Al3 Mg1 Ru2 (P4/mmm), Pb$_{Mg}$ center, 1 in 9 | r2SCAN | DOS near E$_F$ (about ±0.4 eV) 0.235 states/eV per atom
As7 Ga8 Sb1 (P3m1), neutral V$_{As}$ center (site 5 of 7), 48-atom cell | r2SCAN | average nearest-neighbor outward relaxation at the defect site -0.327 Å | displacement d$_{max}$ of the most displaced host atom 0.443 Å